First-principles data

1. restructured bare (0001) surface of β-Si3N4 following adsorption of 2.7 hydrogen atoms per square nanometer, 1.50 nm^2 surface supercell: r2SCAN+rVV10 (remark: from a provisional projection) back-bond strength as mean ICOHP before modification, N–Si bonds that stay intact at surface N bonding to 1 added H -10.50 eV, final-state average ICOHP of the unbroken back bonds to Si of surface N atoms having 1 added H neighbors -8.22 eV
2. C54-TiSi2(001), restructured from the clean surface, after adsorbing 7.7 Br per nm², 1.57 nm^2 surface supercell: r2SCAN+rVV10 (remark: a rebuilt layer, which a real surface needn't reach; from a provisional projection) ICOHP before modification, averaged over the intact back bonds between Si and lifted surface Ti bound to 4 added Br -2.27 eV, average ICOHP of the intact Ti–Si back bonds after modification for a lifted surface Ti atom bonded to 4 added Br -2.13 eV
3. initially bare Si(111), with adatoms and rest atoms (2×2), after adsorbing 5.2 F per nm², 1.53 nm² cell: r2SCAN+rVV10 (remark: a rebuilt layer, which a real surface needn't reach; from a provisional projection) pre-modification mean ICOHP of the Si-Si back bonds that survive, at surface Si that becomes bonded to 1 added F -4.74 eV, ⟨ICOHP⟩ of intact Si–Si backbonds, after modification, surface Si with 1 added F -4.91 eV
4. initially bare CoSi2(111), ending in a Si-Co-Si trilayer, after adsorbing 0.9 Br per nm², 1.10 nm² cell: r2SCAN+rVV10 (remark: from a provisional projection) back-bond strength as mean ICOHP before modification, Co–Si bonds that stay intact at surface Co bonding to 1 added Br -2.06 eV, final-state average ICOHP of the unbroken back bonds to Si of surface Co atoms having 1 added Br neighbors -1.81 eV